According to harmonic transition-state theory on r2SCAN+rVV10//rev-vdW-DF2, CH₃CH₂OH(ads) → CH₃CH₂O(ads) + H(ads) on Me-amd-precovered (2.5 nm⁻²) Rh(111) (1.57 nm² cell, Me-amd: N,N'-dimethylacetamidinate) (remark: the same calculation in rev-vdW-DF2 missed its lab check on clean surfaces' barriers; the slab's lower magnetic state isn't used) has a decadic logarithm of the forward rate coefficient in s⁻¹ at 200 °C of 6.8, a decadic logarithm of the forward rate coefficient in s⁻¹ at 300 °C of 7.7, a decadic logarithm of the forward rate coefficient in s⁻¹ at 400 °C of 8.4 and a log10 k_b (s⁻¹ per site, unit coverages) at 300 °C of 5.1.